Calculated properties

## hexagonal GaGeN₂Ti₄ (112̄0) in P6̄m2, no. 187, 6.0-Å-thick slab
vdW-DF3-opt1 results
work function: 3.78 eV

## rhombohedral AgPdPt₂Sc₄ in R3̄m, no. 166, neutral Ag vacancy defect (v_Ag), 32-atom supercell, elemental reference states
PET-MAD-S 1.6 (machine-learned potential) results
formation energy E_f: 0.35 eV

## double perovskite CuO₆OsSr₂ (100), 5.3-Å-thick slab
HSE06 hybrid DFT results
ionization potential (IP): 5.42 eV

## Au5Ag6Zn in Immm, (001) surface, 6.0 Å film
HSE06 hybrid DFT results
remark: doubtful
density of electronic states g(E) within roughly 0.2 eV on either side of the Fermi level: 0.256 states/eV per atom